Calculations on double perovskite CaO6ReSr2 with DFT (r2SCAN) yield an elongation of the equilibrium shape of 1.06, a flatness of the equilibrium shape of 1.03, a share of the equilibrium shape on its main form of face of 21 %, a mean surface energy of the equilibrium shape of 1.09 J/m², a formation energy of a 5 nm particle of -2.639 eV per atom and a sphericity of the equilibrium shape of 0.95. With an optimally tuned hybrid (PBE-based, with a spin-orbit correction), we obtain for ordered Cd0.75Zn0.25S [P-43m] a theoretical excess of the least direct gap over the band gap, by the optimally tuned hybrid of 0.00 eV. With r2SCAN+rVV10, we obtain for Ag2BeGeSe4 [I-4] a density of 5.61 g/cm³, an energy above competing phases of 11 meV/atom and a cohesive energy of 3.52 eV/atom. Calculations on Ga2SeSi [I-42d] with hybrid DFT (HSE06) yield a theoretical least direct gap of 1.86 eV and a theoretical band gap with spin-orbit coupling of 1.67 eV. With r2SCAN+rVV10, we obtain for interstitial Mg in HgCd4Te5 [R3m] a change of the cell's net moment with one Mg atom added of 0.00 μB. Calculations on Cl3TlV [P63/mmc] with r2SCAN+rVV10 yield a magnetic moment of 0.0 μB/atom. With r2SCANh, we obtain for Zn8Ta7O24(PO4) [Cm] a magnetic moment of 0.0 μB/atom. With DFT (r2SCAN), we obtain for the (102) face of Hg3Pd13 [I4/mmm] (slab: large) an adsorption energy of H by r2SCAN of -0.70 eV, an adsorption energy of O by r2SCAN of 1.16 eV and an adsorption energy of H less that of O by r2SCAN of -1.86 eV. With HSE06+D3, we obtain for As4Ga4HgS [R3m] a theoretical band gap of 1.3 eV. With DFT (r2SCAN), we obtain for Cu4Si4Y3 [Immm] a shear modulus of 82 GPa and a Young's modulus of 199 GPa. Calculations on ordered SiSe0.25S0.75 [P-1] with r2SCAN+D4 yield a magnetic moment of 0.0 μB/atom. With DFT (r2SCAN), we obtain for Bi2NaPb [Cmm2] a formation energy of -0.2 eV/atom.